Computed values

r²SCAN+rVV10 run on layered hexagonal phase of ZnO with a calcium cation fraction of 8.33%, constrained to stay flat, lattice-matched in plane to wurtzite (0001), biaxially strained by 0%, one SQS supercell (Zn44Ca4O48) finished: effective coordination number of Zn = 3.2, mean bond length of Zn = 1.885 Å, effective coordination number of Ca = 4.5, mean bond length of Ca = 2.166 Å, effective coordination number of O = 3.1, mean bond length of O = 1.894 Å
r²SCAN+rVV10 run on zinc blende Zn0.67Mg0.33O with Al on 12.5% of the cation sites and compensating vacancies on 6.25% of the cation sites, stress-free, one quasi-random Zn23Mg16Al6O48 cell finished: effective coordination number of Zn = 3.9, mean bond length of Zn = 1.962 Å, effective coordination number of Mg = 3.9, mean bond length of Mg = 1.958 Å, effective coordination number of Al = 3.9, mean bond length of Al = 1.780 Å